DFT results

When a (001)-oriented Ni6AuZn5 surface in P2/m, #10 (12.5 Å thick film) is calculated with vdW-DF-cx (remark: doubtful: the cells may differ in a second way, such as a distortion that only some of them made, so their differences needn't come from the stated change), the work function Φ is 4.5 eV.